Relaxed structures from a DFT study of interstitial C near the interface of SiO2 on the polar faces of 4H-SiC (model 3)

They can include metastable forms and reference structures, such as a clean host or a free molecule. Learned potentials proposed many of the starting structures, and made any amorphous part.

A periodic cell (C92H8O62Si119, charge -1, net moment 1 μB), relaxed in r2SCAN:
281
Lattice="11.0972 0 0 -0.4268 11.089 0 -0.2774 0.1456 26.3739" pbc="T T T"
C 4.125 4.497 0.593
C 3.278 7.486 0.588
C 0.038 0.055 0.733
C 8.033 0.791 0.66
C 5.032 1.528 0.687
C 1.96 2.187 0.739
C 10.132 3.015 0.716
C 7.139 3.766 0.668
C 1.158 5.223 0.732
C 6.316 6.711 0.747
C 5.511 9.647 0.667
C 9.302 5.97 0.778
C 0.336 8.176 0.778
C 8.512 8.984 0.806
C 2.416 10.412 0.826
Si 3.718 2.754 1.226
Si 9.774 1.267 1.265
Si 6.74 2.03 1.302
Si 0.729 3.5 1.327
Si 8.853 4.246 1.312
Si 5.853 4.984 1.295
Si 2.869 5.739 1.26
Si 8.033 7.206 1.333
Si 5.017 7.943 1.296
Si 4.19 10.887 1.272
Si -0.101 6.459 1.358
Si 2.031 8.661 1.367
Si 10.232 9.448 1.395
Si 7.177 10.186 1.36
Si 1.626 0.546 1.607
C 9.734 1.279 3.188
C 6.731 2.024 3.188
C 3.725 2.763 3.152
C 0.751 3.501 3.218
C 8.86 4.239 3.204
C 5.863 4.983 3.182
C 2.889 5.732 3.168
C -0.092 6.462 3.239
C 8.022 7.219 3.216
C 5.014 7.944 3.188
C 7.17 10.166 3.228
C 4.172 10.891 3.185
C 2.043 8.669 3.25
C 10.181 9.428 3.27
C 1.617 0.547 3.395
Si 6.304 0.301 3.841
Si 8.444 2.512 3.831
Si 5.44 3.258 3.812
Si 2.462 4.003 3.823
Si 7.582 5.477 3.829
Si 4.588 6.218 3.825
Si 6.73 8.435 3.84
Si 3.347 1.05 3.877
Si 0.316 1.796 3.901
Si 10.571 4.739 3.856
Si 1.615 6.947 3.866
Si 9.732 7.699 3.873
Si 3.747 9.173 3.854
Si 0.771 9.89 3.938
Si 8.885 10.656 3.866
C 6.305 0.297 5.731
C 8.442 2.514 5.726
C 5.446 3.259 5.708
C 2.468 4.003 5.723
C 10.581 4.742 5.747
C 7.586 5.478 5.721
C 4.593 6.22 5.718
C 6.732 8.431 5.727
C 3.746 9.178 5.744
C 3.333 1.048 5.76
C 0.327 1.791 5.778
C 1.619 6.955 5.755
C 9.729 7.698 5.76
C 0.766 9.907 5.807
C 8.877 10.652 5.755
Si 6.727 2.026 6.348
Si 5.873 4.987 6.343
Si 1.617 0.557 6.409
Si 9.72 1.289 6.384
Si 3.745 2.775 6.367
Si 0.766 3.517 6.388
Si 8.872 4.246 6.356
Si 2.894 5.724 6.377
Si -0.086 6.467 6.391
Si 8.017 7.203 6.363
Si 5.024 7.942 6.362
Si 2.046 8.676 6.406
Si 10.151 9.418 6.412
Si 7.164 10.152 6.365
Si 4.175 10.899 6.383
C 6.723 2.024 8.224
C 3.736 2.772 8.242
C 8.883 4.25 8.232
C 5.874 4.988 8.221
C 8.024 7.205 8.24
C 5.025 7.944 8.238
C 7.166 10.147 8.244
C 1.612 0.559 8.3
C 9.724 1.286 8.256
C 0.772 3.515 8.273
C 2.893 5.729 8.263
C -0.078 6.476 8.277
C 2.04 8.684 8.285
C 10.154 9.421 8.298
C 4.165 10.899 8.26
Si 7.167 3.757 8.834
Si 10.996 0.06 8.936
Si 8.012 0.79 8.857
Si 5.004 1.544 8.882
Si 2.047 2.287 8.936
Si 10.16 3.01 8.887
Si 4.165 4.484 8.885
Si 1.189 5.237 8.93
Si 9.31 5.982 8.885
Si 6.316 6.716 8.859
Si 3.321 7.457 8.907
Si 8.45 8.919 8.916
Si 5.452 9.67 8.877
Si 2.461 10.405 8.932
Si 0.342 8.197 8.954
C 8.001 0.783 10.72
C 7.177 3.759 10.691
C 6.324 6.72 10.729
C -0.114 0.066 10.84
C 4.987 1.547 10.767
C 2.049 2.286 10.848
C 10.166 2.999 10.764
C 4.159 4.479 10.76
C 1.187 5.235 10.828
C 9.329 5.987 10.762
C 3.323 7.468 10.783
C 8.456 8.911 10.822
C 5.45 9.676 10.752
C 2.452 10.408 10.828
C 0.348 8.21 10.87
Si 6.719 2.033 11.286
Si 8.895 4.253 11.321
Si 5.881 4.984 11.293
Si 9.664 1.298 11.418
Si 2.906 5.743 11.433
Si 8.028 7.16 11.43
Si 5.038 7.945 11.367
Si 7.159 10.154 11.377
Si 4.168 10.902 11.405
Si 1.602 0.56 11.468
Si 3.748 2.792 11.515
Si 0.761 3.508 11.472
Si -0.07 6.481 11.49
Si 2.062 8.685 11.531
Si 10.151 9.434 11.515
C 6.701 2.02 13.094
C 8.927 4.262 13.143
C 5.88 4.986 13.104
C 2.998 5.991 13.227
C 5.089 7.96 13.227
C 7.147 10.143 13.245
C 9.573 1.291 13.32
C 8.025 7.121 13.349
C 4.19 10.889 13.292
C 1.576 0.586 13.355
C 0.686 3.448 13.363
C -0.072 6.494 13.383
C 3.773 2.752 13.532
C 2.071 8.751 13.471
C 10.139 9.458 13.462
Si 6.321 0.353 13.769
Si 4.714 6.232 13.78
Si 6.77 8.398 13.823
Si 0.168 1.748 13.877
Si 8.276 2.666 13.851
Si 5.632 3.321 13.913
Si 10.548 4.762 13.915
Si 7.549 5.271 13.873
Si 3.34 0.98 13.974
Si 9.712 7.677 14.005
Si 3.853 9.164 13.965
Si 8.772 10.667 13.983
Si 0.785 9.975 14.066
Si 1.625 6.999 14.181
Si 2.291 3.634 14.366
C 2.396 5.369 14.438
C 7.166 3.743 15.111
O 6.444 0.574 15.39
O 4.96 6.044 15.403
O -0.138 1.711 15.486
O 10.234 4.79 15.545
H 9.669 7.655 15.487
O 6.749 8.32 15.452
O 3.327 0.738 15.605
O 4.247 9.127 15.599
O 8.453 10.687 15.621
O 0.893 10.179 15.716
O 1.54 7.531 15.818
O 1.956 3.129 15.908
H 7.188 3.74 16.195
Si 7.115 11.117 16.442
Si 5.583 8.762 16.483
Si 1.864 11.112 16.628
Si 0.755 2.346 16.664
Si 4.737 6.097 16.991
Si 10.537 4.806 17.125
Si 1.81 6.789 17.22
O 3.194 5.984 17.342
O 6.306 9.977 17.287
O 1.402 1.115 17.47
O 7.926 1.211 17.462
O 0.708 5.676 17.515
O 5.296 7.54 17.504
O -0.194 3.285 17.582
O 5.46 4.866 17.747
O 2.695 10.417 17.82
O 9.362 5.509 18.012
O 1.797 7.743 18.539
Si 7.591 1.683 18.945
O 6.999 3.185 18.976
Si 5.676 4.103 19.148
Si 9.61 6.242 19.45
Si 2.558 10.486 19.429
O 10.467 7.632 19.481
O 4.432 3.153 19.579
O 6.535 0.68 19.68
O 8.975 1.652 19.792
Si 0.875 8.183 19.786
O 3.825 9.6 19.939
O 1.142 9.794 19.887
O 3.052 0.911 20.036
O 8.145 6.62 20.004
O 5.92 5.205 20.31
O 10.403 5.136 20.358
O 5.868 7.852 20.548
Si 3.829 2.164 20.722
Si 6.741 6.513 20.781
Si 4.763 8.92 21.059
Si 6.268 0.594 21.288
O 1.289 7.613 21.259
Si 9.03 1.698 21.398
O 5.011 1.54 21.644
O 2.913 3.042 21.724
Si 10.353 4.482 21.831
O 5.573 10.155 21.757
O 9.397 3.184 21.878
O 10.111 0.659 21.993
O 7.585 1.228 21.989
O 2.787 5.694 22.102
O 3.786 8.127 22.067
Si 2.446 7.266 22.331
O 7.09 6.317 22.359
O 0.694 4.124 22.451
Si 2.299 4.238 22.614
O 9.658 5.573 22.779
O 8.74 9.636 23.247
Si 8.254 5.981 23.418
Si 9.498 11.058 23.434
O 2.003 7.582 23.896
O -0.128 11.026 24.102
O 2.726 4.169 24.195
O 8.643 7.275 24.285
Si 8.051 8.741 24.409
O 9.027 0.83 24.457
O 7.798 4.894 24.497
O 6.444 8.623 24.506
O 5.295 4.147 24.597
O 7.135 2.426 24.656
O 3.955 9.111 24.687
O 5.955 11.105 24.66
O 4.08 6.406 24.753
Si 3.924 4.821 25.099
Si 3.171 7.729 25.064
Si 7.591 0.991 25.184
Si 6.768 3.877 25.193
Si 5.381 9.677 25.188
Si 0.822 0.395 25.553
O 1.363 1.97 25.69
O 8.541 9.431 25.778
O 1.746 10.551 25.774
H 4.762 1.658 25.962
H 9.889 3.185 25.992
H 0.828 5.364 26.007
H 6.055 6.857 26.026
H 9.06 6.129 26.063
H 0.061 8.332 26.055

A periodic cell (C92H8O62Si119), relaxed in r2SCAN:
281
Lattice="11.0972 0 0 -0.4268 11.089 0 -0.2774 0.1456 26.3739" pbc="T T T"
C 4.13 4.498 0.591
C 3.282 7.487 0.583
C 0.042 0.056 0.726
C 8.036 0.791 0.653
C 5.035 1.528 0.679
C 1.964 2.188 0.73
C 10.134 3.015 0.707
C 7.139 3.765 0.663
C 1.16 5.225 0.725
C 6.318 6.712 0.74
C 5.515 9.648 0.659
C 9.304 5.969 0.776
C 0.338 8.177 0.771
C 8.514 8.989 0.802
C 2.42 10.413 0.82
Si 3.721 2.754 1.215
Si 2.871 5.74 1.25
Si 9.776 1.267 1.254
Si 6.742 2.029 1.292
Si 0.731 3.501 1.314
Si 8.854 4.244 1.303
Si 5.856 4.984 1.287
Si -0.099 6.46 1.348
Si 8.035 7.208 1.32
Si 5.02 7.944 1.286
Si 4.194 10.887 1.261
Si 2.033 8.662 1.356
Si 10.234 9.45 1.386
Si 7.178 10.189 1.353
Si 1.629 0.548 1.597
C 3.727 2.763 3.145
C 9.734 1.28 3.181
C 6.732 2.024 3.182
C 0.751 3.501 3.208
C 8.861 4.239 3.196
C 5.866 4.984 3.176
C 2.889 5.733 3.159
C -0.093 6.463 3.232
C 8.022 7.221 3.206
C 5.016 7.945 3.181
C 2.043 8.671 3.242
C 7.169 10.169 3.224
C 4.174 10.892 3.178
C 10.181 9.431 3.263
C 1.618 0.548 3.387
Si 6.304 0.302 3.833
Si 8.444 2.513 3.821
Si 5.442 3.258 3.799
Si 2.463 4.003 3.806
Si 10.57 4.739 3.841
Si 7.585 5.48 3.815
Si 4.59 6.219 3.81
Si 6.731 8.437 3.829
Si 3.748 9.174 3.841
Si 3.348 1.049 3.864
Si 0.315 1.796 3.887
Si 1.615 6.948 3.85
Si 9.73 7.702 3.858
Si 0.77 9.893 3.925
Si 8.884 10.658 3.857
C 6.304 0.299 5.728
C 3.332 1.044 5.75
C 8.441 2.516 5.723
C 5.447 3.259 5.699
C 2.467 4.002 5.71
C 10.578 4.743 5.736
C 7.59 5.481 5.71
C 4.595 6.221 5.706
C 1.615 6.957 5.742
C 9.723 7.703 5.749
C 6.732 8.433 5.721
C 3.745 9.178 5.737
C 0.324 1.79 5.768
C 0.761 9.91 5.798
C 8.873 10.654 5.751
Si 6.726 2.027 6.34
Si 3.744 2.77 6.343
Si 8.871 4.247 6.346
Si 5.88 4.989 6.319
Si 2.893 5.725 6.348
Si 5.026 7.943 6.344
Si 1.615 0.559 6.395
Si 9.718 1.29 6.375
Si 0.763 3.514 6.365
Si -0.094 6.473 6.365
Si 8.015 7.205 6.353
Si 2.041 8.68 6.384
Si 10.147 9.421 6.399
Si 7.161 10.154 6.358
Si 4.175 10.897 6.372
C 6.722 2.025 8.225
C 3.735 2.763 8.22
C 8.881 4.253 8.232
C 5.884 4.991 8.197
C 2.89 5.729 8.241
C 8.018 7.207 8.241
C 5.026 7.943 8.226
C 7.16 10.146 8.247
C 1.609 0.563 8.295
C 9.721 1.287 8.252
C 0.766 3.51 8.253
C -0.093 6.486 8.252
C 2.031 8.69 8.268
C 10.148 9.425 8.293
C 4.164 10.895 8.258
Si 7.165 3.759 8.829
Si 4.184 4.472 8.817
Si 10.993 0.064 8.927
Si 8.01 0.789 8.854
Si 5.003 1.54 8.873
Si 2.047 2.292 8.923
Si 10.155 3.01 8.878
Si 1.164 5.239 8.862
Si 9.303 5.985 8.878
Si 6.311 6.715 8.851
Si 3.319 7.474 8.859
Si 0.333 8.201 8.932
Si 8.445 8.921 8.911
Si 5.448 9.664 8.877
Si 2.458 10.408 8.917
C 7.999 0.778 10.723
C 7.168 3.764 10.699
C 4.195 4.46 10.678
C 6.314 6.717 10.738
C 3.312 7.481 10.744
C -0.114 0.071 10.839
C 4.983 1.542 10.762
C 2.048 2.301 10.847
C 10.162 3.004 10.762
C 1.146 5.245 10.752
C 9.322 5.993 10.771
C 8.451 8.91 10.826
C 5.44 9.655 10.768
C 2.448 10.406 10.821
C 0.336 8.214 10.861
Si 2.91 5.717 11.16
Si 6.715 2.028 11.278
Si 8.888 4.253 11.318
Si 5.87 4.989 11.3
Si 9.663 1.301 11.417
Si 8.018 7.164 11.432
Si 5.019 7.919 11.379
Si 7.151 10.149 11.378
Si 4.163 10.897 11.4
Si 1.604 0.567 11.456
Si 3.751 2.803 11.509
Si 0.757 3.53 11.459
Si -0.076 6.489 11.472
Si 2.047 8.685 11.492
Si 10.143 9.444 11.509
C 2.794 5.237 12.85
C 6.707 2.006 13.086
C 8.896 4.269 13.145
C 5.797 4.986 13.129
C 1.592 0.589 13.343
C 9.59 1.3 13.328
C 5.001 7.882 13.27
C 7.126 10.122 13.25
C 4.178 10.878 13.292
C 0.681 3.51 13.362
C -0.055 6.492 13.409
C 8 7.114 13.363
C 3.801 2.751 13.534
C 2.075 8.708 13.456
C 10.133 9.46 13.47
Si 6.311 0.346 13.768
Si 6.73 8.377 13.845
Si 0.2 1.781 13.871
Si 8.275 2.657 13.855
Si 5.631 3.285 13.912
Si 10.508 4.76 13.928
Si 7.511 5.263 13.885
Si 3.348 1.003 13.976
Si 4.708 6.186 14.004
Si 9.688 7.685 14.017
Si 3.843 9.165 13.985
Si 8.761 10.672 13.992
Si 0.777 9.992 14.066
Si 2.366 3.85 14.208
C 2.828 5.684 14.174
Si 1.558 7.093 14.251
C 7.156 3.726 15.108
O 6.43 0.58 15.384
O -0.039 1.732 15.477
O 5.213 6.006 15.547
H 9.65 7.658 15.497
O 6.708 8.348 15.472
O 3.365 0.772 15.599
O 10.252 4.846 15.563
O 4.206 9.12 15.622
O 8.441 10.71 15.627
O 0.955 10.184 15.713
O 1.966 3.36 15.799
O 1.386 7.391 15.861
H 7.165 3.736 16.194
Si 5.556 8.802 16.519
Si 7.103 11.151 16.451
Si 0.862 2.462 16.598
Si 1.905 11.158 16.628
Si 4.792 6.131 17.1
Si 10.537 4.804 17.154
O 3.213 6.008 17.222
Si 1.797 6.741 17.291
O 6.286 10.018 17.299
O 1.531 1.249 17.419
O 7.901 1.249 17.464
O -0.171 3.281 17.544
O 0.732 5.617 17.624
O 5.266 7.61 17.574
O 2.687 10.428 17.829
O 5.457 4.932 17.922
O 9.36 5.512 18.021
O 1.822 7.725 18.568
Si 7.586 1.683 18.968
O 7.004 3.189 19.028
Si 5.691 4.096 19.277
Si 2.558 10.482 19.444
Si 9.604 6.236 19.471
O 10.472 7.622 19.476
O 6.526 0.676 19.69
O 4.438 3.144 19.652
O 8.978 1.633 19.795
Si 0.871 8.177 19.808
O 3.822 9.587 19.939
O 1.138 9.785 19.88
O 8.136 6.609 20.013
O 3.046 0.901 20.059
O 10.395 5.129 20.372
O 5.957 5.158 20.466
O 5.85 7.821 20.534
Si 3.823 2.137 20.775
Si 6.753 6.517 20.834
Si 4.76 8.899 21.06
Si 6.271 0.569 21.301
O 1.28 7.605 21.273
Si 9.033 1.687 21.403
O 5.006 1.496 21.68
O 2.905 3.01 21.773
Si 10.344 4.47 21.846
O 5.584 10.124 21.752
O 9.38 3.179 21.88
O 10.123 0.655 21.989
O 7.59 1.206 21.992
O 2.769 5.675 22.104
O 3.78 8.106 22.063
Si 2.441 7.248 22.342
O 7.125 6.413 22.409
O 0.682 4.101 22.462
Si 2.285 4.223 22.637
O 9.663 5.57 22.794
O 8.748 9.631 23.244
Si 9.507 11.054 23.431
Si 8.278 6.005 23.453
O 2.004 7.574 23.903
O -0.118 11.02 24.095
O 2.713 4.174 24.215
O 8.69 7.285 24.333
O 9.037 0.832 24.45
Si 8.067 8.744 24.415
O 7.791 4.908 24.504
O 6.46 8.615 24.509
O 7.147 2.429 24.648
O 5.292 4.137 24.592
O 5.966 11.101 24.649
O 4.089 6.403 24.748
O 3.967 9.105 24.677
Si 3.927 4.82 25.1
Si 3.18 7.727 25.061
Si 7.599 0.99 25.174
Si 6.767 3.876 25.186
Si 5.393 9.672 25.178
Si 0.829 0.394 25.544
O 1.368 1.968 25.683
O 8.54 9.46 25.778
O 1.752 10.55 25.768
H 4.765 1.657 25.954
H 9.889 3.184 25.982
H 0.83 5.367 25.999
H 6.056 6.856 26.019
H 0.061 8.333 26.047
H 9.066 6.127 26.062

A periodic cell (C92H8O62Si119), relaxed in r2SCAN:
281
Lattice="11.0972 0 0 -0.4268 11.089 0 -0.2774 0.1456 26.3739" pbc="T T T"
C 4.129 4.504 0.596
C 3.282 7.491 0.59
C 0.042 0.063 0.731
C 8.037 0.798 0.658
C 5.035 1.535 0.686
C 1.965 2.194 0.737
C 10.136 3.022 0.713
C 7.14 3.772 0.667
C 1.162 5.23 0.731
C 6.319 6.718 0.746
C 5.513 9.654 0.665
C 9.305 5.977 0.775
C 0.341 8.183 0.776
C 8.515 8.991 0.804
C 2.419 10.42 0.824
Si 3.722 2.76 1.223
Si 9.777 1.274 1.26
Si 6.743 2.036 1.299
Si 0.733 3.507 1.322
Si 8.856 4.252 1.306
Si 5.856 4.99 1.292
Si 2.873 5.746 1.258
Si 8.037 7.212 1.328
Si 5.021 7.95 1.293
Si 4.194 10.895 1.268
Si -0.097 6.466 1.352
Si 2.035 8.668 1.363
Si 10.235 9.456 1.389
Si 7.18 10.194 1.354
Si 1.63 0.554 1.603
C 9.739 1.287 3.187
C 6.736 2.031 3.188
C 3.731 2.77 3.153
C 0.757 3.509 3.216
C 8.865 4.246 3.201
C 5.869 4.989 3.182
C 2.894 5.739 3.168
C -0.088 6.469 3.237
C 8.027 7.225 3.213
C 5.02 7.951 3.187
C 2.047 8.678 3.249
C 7.174 10.174 3.226
C 4.176 10.899 3.184
C 10.184 9.437 3.267
C 1.622 0.555 3.394
Si 6.309 0.307 3.836
Si 8.449 2.519 3.825
Si 5.446 3.265 3.808
Si 2.468 4.01 3.818
Si 10.576 4.746 3.848
Si 7.588 5.484 3.823
Si 4.594 6.225 3.819
Si 6.736 8.443 3.832
Si 3.752 9.181 3.847
Si 3.352 1.058 3.874
Si 0.321 1.804 3.896
Si 1.62 6.954 3.859
Si 9.737 7.706 3.865
Si 0.774 9.9 3.93
Si 8.889 10.664 3.86
C 6.31 0.303 5.731
C 8.448 2.521 5.726
C 5.453 3.265 5.708
C 2.475 4.011 5.724
C 10.588 4.749 5.744
C 7.594 5.484 5.72
C 4.601 6.228 5.716
C 6.74 8.44 5.722
C 3.751 9.188 5.742
C 3.339 1.056 5.762
C 0.333 1.8 5.779
C 1.624 6.964 5.751
C 9.735 7.706 5.757
C 0.769 9.919 5.802
C 8.882 10.661 5.754
Si 6.733 2.03 6.342
Si 8.88 4.251 6.348
Si 5.882 4.993 6.334
Si 5.034 7.952 6.346
Si 1.623 0.568 6.404
Si 9.726 1.298 6.38
Si 3.753 2.782 6.363
Si 0.773 3.525 6.382
Si 2.9 5.733 6.364
Si -0.081 6.475 6.38
Si 8.024 7.211 6.353
Si 2.048 8.689 6.39
Si 10.156 9.428 6.402
Si 7.169 10.16 6.359
Si 4.181 10.907 6.379
C 6.73 2.025 8.226
C 3.746 2.781 8.248
C 8.895 4.253 8.23
C 5.886 4.991 8.218
C 8.031 7.213 8.235
C 5.037 7.955 8.225
C 7.172 10.154 8.246
C 1.62 0.572 8.304
C 9.734 1.295 8.259
C 0.784 3.526 8.276
C 2.901 5.742 8.258
C -0.075 6.484 8.274
C 2.039 8.7 8.271
C 10.159 9.432 8.294
C 4.171 10.907 8.267
Si 7.181 3.754 8.822
Si 6.323 6.723 8.842
Si -0.093 0.069 8.931
Si 8.023 0.795 8.856
Si 5.012 1.551 8.886
Si 2.058 2.299 8.938
Si 10.175 3.016 8.886
Si 4.176 4.496 8.869
Si 1.194 5.25 8.915
Si 9.312 5.985 8.872
Si 3.329 7.485 8.863
Si 0.343 8.207 8.937
Si 8.456 8.926 8.908
Si 5.46 9.677 8.873
Si 2.466 10.413 8.926
C 8.018 0.783 10.726
C 7.198 3.744 10.681
C 6.327 6.722 10.717
C 3.332 7.523 10.731
C -0.101 0.074 10.842
C 4.993 1.556 10.784
C 10.194 3.007 10.775
C 4.17 4.51 10.759
C 1.197 5.266 10.833
C 9.324 5.985 10.755
C 8.461 8.912 10.82
C 5.457 9.679 10.76
C 2.454 10.412 10.834
C 2.065 2.304 10.862
C 0.342 8.218 10.861
Si 6.734 2.025 11.292
Si 8.911 4.248 11.317
Si 5.917 4.977 11.266
Si 2.922 5.825 11.327
Si 9.683 1.303 11.42
Si 8.025 7.162 11.414
Si 5.043 7.945 11.35
Si 7.167 10.154 11.375
Si 4.169 10.901 11.413
Si 1.615 0.57 11.465
Si 3.763 2.819 11.526
Si 0.789 3.534 11.485
Si -0.093 6.496 11.467
Si 2.05 8.687 11.506
Si 10.151 9.445 11.507
C 6.727 1.979 13.105
C 8.964 4.23 13.143
C 6.007 4.914 13.069
C 3.195 5.776 13.119
C 5.046 7.88 13.226
C 7.14 10.118 13.247
C 9.609 1.291 13.331
C 7.994 7.109 13.331
C 4.174 10.856 13.31
C 1.604 0.581 13.355
C 0.745 3.498 13.405
C -0.177 6.505 13.362
C 2.045 8.659 13.48
C 10.134 9.463 13.466
C 3.804 2.792 13.578
Si 6.316 0.319 13.78
Si 4.859 6.09 13.772
Si 6.742 8.369 13.816
Si 0.214 1.762 13.884
Si 8.305 2.638 13.857
Si 5.691 3.289 13.923
Si 10.54 4.753 13.926
Si 7.612 5.24 13.878
Si 3.356 0.997 13.994
Si 9.635 7.701 13.994
Si 3.833 9.104 13.981
Si 8.77 10.666 13.993
Si 0.781 9.975 14.07
C 2.394 5.551 14.215
Si 1.358 7.049 14.251
Si 2.356 3.748 14.432
C 7.213 3.722 15.122
O 6.423 0.538 15.399
O 5.01 5.909 15.391
O 6.719 8.29 15.441
O -0.06 1.715 15.488
H 9.599 7.661 15.474
O 3.331 0.783 15.625
O 10.294 4.838 15.565
O 4.211 9.065 15.613
O 8.441 10.682 15.628
O 0.943 10.17 15.717
O 1.266 7.408 15.871
O 1.949 3.28 15.965
H 7.232 3.705 16.208
Si 5.567 8.726 16.49
Si 7.097 11.093 16.458
Si 1.883 11.132 16.645
Si 0.78 2.387 16.683
Si 4.722 6.05 16.97
Si 10.517 4.79 17.166
O 3.151 6.027 17.183
Si 1.733 6.746 17.279
O 6.291 9.938 17.288
O 1.445 1.159 17.473
O 7.896 1.184 17.478
O 5.298 7.481 17.483
O -0.255 3.25 17.578
O 0.721 5.577 17.652
O 5.36 4.814 17.771
O 2.692 10.418 17.835
O 9.338 5.522 18.007
O 1.785 7.723 18.561
Si 7.561 1.668 18.961
O 6.964 3.17 18.964
Si 5.64 4.076 19.177
Si 2.545 10.477 19.45
Si 9.587 6.237 19.463
O 10.453 7.623 19.484
O 4.405 3.13 19.624
O 6.504 0.67 19.698
O 8.947 1.652 19.799
Si 0.853 8.177 19.811
O 3.806 9.582 19.948
O 1.122 9.785 19.881
O 8.122 6.618 20.004
O 3.029 0.895 20.066
O 5.906 5.194 20.313
O 10.376 5.12 20.355
O 5.844 7.839 20.537
Si 3.804 2.14 20.768
Si 6.72 6.506 20.787
Si 4.747 8.904 21.071
Si 6.25 0.577 21.31
O 1.27 7.61 21.277
Si 9.012 1.694 21.407
O 4.989 1.512 21.679
O 2.886 3.02 21.763
Si 10.329 4.476 21.837
O 5.56 10.134 21.767
O 9.367 3.183 21.885
O 10.105 0.663 21.99
O 7.571 1.213 21.999
O 2.76 5.681 22.107
O 3.772 8.106 22.074
Si 2.43 7.253 22.348
O 7.07 6.322 22.363
O 0.668 4.117 22.461
Si 2.272 4.229 22.637
O 9.639 5.582 22.767
O 8.743 9.64 23.246
Si 8.24 5.989 23.419
Si 9.5 11.063 23.434
O 1.995 7.578 23.91
O -0.123 11.036 24.097
O 2.707 4.177 24.214
O 8.638 7.28 24.284
Si 8.051 8.749 24.407
O 9.029 0.836 24.456
O 7.787 4.902 24.498
O 6.444 8.63 24.506
O 5.286 4.141 24.598
O 7.137 2.432 24.653
O 3.955 9.114 24.685
O 5.955 11.112 24.658
O 4.081 6.408 24.752
Si 3.92 4.824 25.102
Si 3.173 7.731 25.067
Si 7.592 0.997 25.181
Si 6.762 3.88 25.19
Si 5.381 9.683 25.184
Si 0.827 0.403 25.548
O 1.369 1.976 25.689
O 8.545 9.438 25.776
O 1.749 10.557 25.773
H 4.765 1.665 25.961
H 9.894 3.192 25.989
H 0.835 5.371 26.006
H 6.058 6.863 26.025
H 9.064 6.136 26.06
H 0.066 8.34 26.052
